Computed values

Compound & System & Functional & Remark & Core-level Si 2p3/2 binding-energy shift (relative to Si bonded to 2 H and 2 N in gaseous SiH2(NHtBu)2) [eV] & Initial-state part of the Si 2p3/2 shift (relative to Si bonded to 2 H and 2 N in gaseous SiH2(NHtBu)2) [eV] & Final-state (screening) part of the Si 2p3/2 shift (relative to Si bonded to 2 H and 2 N in gaseous SiH2(NHtBu)2) [eV] \\
\hline
amorphous SiO2 bearing 4.1 OH groups per square nanometer & Si atom (in C4H12NSi; bonded to 2 H and N, and to O of the surface) of the adsorbed product of the step O-H* + SiH2(NHtBu)2 → O-SiH2(NHtBu)* + tBuNH2, surface coverage 0.69 nm⁻² & r2SCAN ΔSCF on r2SCAN+rVV10 geometries & not checked against measurements; one small patch, and a learned potential made the glass; the surface is metastable, as it has a lower form; the product may have lower forms & 1.19 & 1.58 & -0.39 \\